zinc blende ZnSe [F-43m] was studied in r2SCAN, where its crystal density equals 5.27 g/cc, its energy above the convex hull of competing phases equals -527 meV atom⁻¹ and its cohesive energy E_c equals 2.85 eV per atom. Experimentally, it has a density of 5.26 g/cm³ (300 K) and a cohesive energy of 2.58 eV per atom (heats of formation).